Calculated properties

1. Cu2 Hg1 S2 Se2 Si1 in #42: PET-OMAD-S (machine-learned potential) cell volume per atom 20.3 Å³/atom